formula & space group & case & measured & theory & remark & result \\
\hline
V_Si near SiO$_{2}$/4H-SiC on the polar (0001) and (000-1) faces & - & 3.2 Å into the 4H-SiC from interface 1, the Si face, (0001), of 4H-SiC against SiO2, at a site bonded to 4 C & - & HSE & one site in one model; a metastable level; the defect moves or rebonds away from this site; this method missed its lab check; includes rebonding & vertical (+1 → 0) level relative to the valence band maximum of 4H-SiC 2.66 eV; Franck-Condon relaxation energy in charge state 0 after the vertical transition from +1 0.36 eV; vertical (0 → +1) level relative to the valence band maximum of 4H-SiC 1.22 eV; Franck-Condon relaxation energy in charge state +1 after the vertical transition from 0 1.08 eV; offset ΔQ of the potential energy minima in the configuration coordinate diagram, +1/0 11.6 amu^½ Å \\
third transition state in the aqueous cleavage of the Si-O bond of Si(OH)2F-OH by H3PO4 & - & 3 further explicit waters, etchant at 1 mol/L, associative path; at this point: Si-O breaks & - & ωB97M-V/SMD//B3LYP-D4 & - & WBI(Si–O_leaving) 0.18; IAO charge on the central Si atom 1.98 e; IAO partial charge of the leaving oxygen atom -0.75 e \\
Si-terminated C49-TiSi$_{2}$(021) slab (cell edges a < c < b) with adsorbed SiH$_{3}$SiH & - & - & - & rev-vdW-DF2 & - & total net Bader charge summed over the adsorbate atoms -0.45 e; adsorption-induced work function change at a coverage of one adsorbate per 1.36 nm² -0.17 eV; largest harmonic frequency of the adsorbed species 2090 1/cm \\
wurtzite Al$_{0.75}$Sc$_{0.25}$N with 8.33% B on the cation sublattice & - & (0001) film at -2% biaxial strain, one quasi-random Al32Sc12B4N48 cell & - & GGA-PBEsol & the same calculation in r2SCAN+rVV10 missed its lab check & thickness coupling coefficient kt² 10.3 % \\
gaseous Cp⁻ & - & anion of: cyclopentadienyl radical & - & ωB97M-V//ωB97X-D3(BJ) & - & ground-state spin multiplicity (2S + 1) 1 \\
gaseous ZrMe4 & - & - & - & PBE0-D3(BJ) & - & molecular dipole 0.00 D; ε$_{HOMO}$ -7.39 eV; calculated HOMO-LUMO energy gap 6.67 eV; zero-point vibrational energy (ZPVE) 353.5 kJ mol⁻¹; entropy at 298 K and standard pressure 427 J/(mol K); strongest IR band position (harmonic) 543 1/cm \\
MoOF$_{3}$* → MoF$_{3}$* + O* on Mo(111) & - & - & - & optB88-vdW//rev-vdW-DF2 & this method puts whole depositions too far uphill & ΔE of reaction with adsorbates at infinite separation -0.37 eV \\
interstitial hydrogen in amorphous gallium zinc oxide (Ga:Zn = 1:1) & - & mean over samples & - & HSE06 (relaxed in HSE06) + transition-state theory with r2SCAN prefactors & a learned potential made the glass; the activation energy is too high, to judge by measurements & trap-limited defect diffusivity at 100 °C as log10(D in cm²/s), E$_{F}$ at the CBM, trapping in charge state -1 -17.5; trap-limited defect diffusivity at 200 °C as log10(D in cm²/s), E$_{F}$ at the CBM, trapping in charge state -1 -14.1; trap-limited defect diffusivity at 300 °C as log10(D in cm²/s), E$_{F}$ at the CBM, trapping in charge state -1 -11.9; trap-limited defect diffusivity at 400 °C as log10(D in cm²/s), E$_{F}$ at the CBM, trapping in charge state -1 -10.3 \\
Rh & No. 225 & unsupported (100) film with a thickness of 1.14 nm, made, 6 atomic layers, with 6.9 O atoms/nm² adsorbed in an ordered layer on the top face & - & PBEsol on rescaled r2SCAN geometries & - & DOS(E$_{F}$) normalised by the number of atoms in the conductor 1.46 states/(eV atom) \\
amorphous In-Ga-Zn oxide (In:Ga:Zn = 2:3:1) & - & O atom (bonded to 3 In and 1 Zn at 2.01 to 2.27 Å), defect-free, quenched sample 1 & - & LAK on r2SCAN geometries & such values missed their lab check; a learned potential made the glass & C_Q(¹⁷O) -1.65 MHz \\
5-layer stack of WS2 in AbA BcB CaC BcB CaC stacking & - & sites lettered from the bottom, anions in capitals & - & HSE06 on r2SCAN+rVV10 geometries & not checked against measurements & vacuum-aligned VBM at Γ (upper-side vacuum) -5.549 eV; wavefunction weight on layer 1 from the bottom at the valence band edge E$_{v}$ 4 %; wavefunction weight on layer 2 from the bottom at the valence band edge E$_{v}$ 23 %; wavefunction weight on layer 3 from the bottom at the valence band edge E$_{v}$ 41 %; wavefunction weight on layer 4 from the bottom at the valence band edge E$_{v}$ 27 %; wavefunction weight on layer 5 from the bottom at the valence band edge E$_{v}$ 6 % \\
cubic GaP & - & Sn$_{P}$ & GaP (zincblende, F-43m): defect level below the conduction band = 65 meV (for Sn, donor) & HSE & not checked against measurements & (+/0) level relative to the valence band maximum 0.27 eV; (+/0) level's depth below the conduction band minimum 1.99 eV; (0/-) level relative to the valence band maximum 0.70 eV; (0/-) level's depth below the conduction band minimum 1.56 eV \\
low-density amorphous InGaZnO$_{4}$ (5.53 g/cm³) & - & O atom (bonded to 2 Ga and 1 Zn; 2.96 Å from the defect) at interstitial H (charge -1; as a hydroxyl; nearest metals Ga at 2.4 Å, In at 2.6 Å, In at 2.8 Å, Ga at 2.8 Å and In at 2.8 Å) & - & LAK on r2SCAN geometries & such values missed their lab check; a learned potential made the glass; the structure isn't a minimum in HSE06; metals trap two of the electrons, and in HSE06 such forms are almost never as stable as charge +1; includes a lasting rearrangement of the glass & C_Q(¹⁷O) 4.25 MHz \\
MoSi$_{2}$ & No. 139 & C11b structure, in shear on (001) along [110], other stresses relaxed & - & GGA-PBEsol & - & τ$_{true}$(γ = 1.4%) 2.88 GPa; τ$_{true}$(γ = 3.5%) 7.20 GPa; τ$_{true}$(γ = 7%) 14.1 GPa; τ$_{true}$(γ = 10.5%) 20.4 GPa; τ$_{true}$(γ = 14%) 25.9 GPa; τ$_{true}$(γ = 17.5%) 30.7 GPa \\
amorphous SiO$_{2}$ containing one OH for every six silicon atoms (simulated as Si$_{36}$O$_{75}$H$_{6}$) & - & reaction Si-OH + H2O → Si-OH + H2O of one molecule with one Si-OH bond, at one 1.6 Å bond picked as typical, with the attacked Si bonded to 4 O, and the leaving O to 1 H and 1 Si at an angle of 126° to the bond, with the molecule beside it, before it reacts & - & r2SCAN+rVV10 & the glass is a bond-switching model; other bonds change too & q$_{Bader}$(attacked Si) 3.26 e; atoms-in-molecules (AIM) net charge of the leaving oxygen -1.45 e; atoms-in-molecules (AIM) net charge of the molecule's oxygen -1.32 e; net Bader charge on the transferring H 0.64 e \\
gas-phase ion-pair formation e⁻ + SnH2(vinyl) → SnH2⁺ (as loosely held pieces) + C2H3⁻ + e⁻ & - & - & - & CCSD(T)//ωB97X-D3(BJ) & not checked against measurements & 0 K thermochemical limit for the reaction 9.13 eV \\